Calculations on substitutional F at the O site in amorphous InGaZnO₄ (O site, defect-free cell: d(O–Ga) = 1.86 Å, d(O–In) = 2.17 Å, d(O–Zn) = 2.18, 2.19 Å) with r²SCAN (remark: a learned potential made the glass; not checked against measurements; one site in one model) yield an incorporation energy of ½F₂ into the O vacancy (initial charge 0, final charge +1, Fermi energy at the CBM, negative if exothermic) of -4.70 eV and an incorporation energy of ½F₂ into the O vacancy (initial charge +2, final charge +1, Fermi energy at the CBM, negative if exothermic) of -4.27 eV.